formula	space group	theory	remark	energy relative to the P21/m order [meV/atom]
Pt2SSe3	P-1	DFT (LDA)	doubtful: it includes the strain energy of another functional's geometry	1.223
In2SeS	#8	MACE-MPA-0+D3(BJ) (machine-learned potential)	-	-0.436
PtSTe	#8	MACE-MPA-0 (machine-learned potential)	doubtful: it includes the strain energy of another functional's geometry	16.25